Simulation summary

Calculations on a Be–Si defect pair (BeB–SiB) in cubic BAs in F4̄3m (charge 0, atom: Be with 4 As at 2.13 Å, part of the defect) with r2SCAN ΔSCF (remark: such values missed their lab check, which had only other elements; one k-point can split like atoms by about 0.3 eV; functionals differ on Be's initial-state shifts) yield an initial-state term of ΔE_B(Be 1s) (reference: Be on the B site, defect charge -1) of 0.50 eV and a final-state contribution to the Be 1s core-level shift relative to Be on the B site in charge state -1 of 0.00 eV.